1. K2NaLiCu4Se4 (C2/m): MACE-MPA-0 (machine-learned potential) (remark: doubtful: the cell and its end members may not have kept one structure) energy of mixing from KNaCu2Se2 and KLiCu2Se2 in the P-3m1 structure 20.04 meV/atom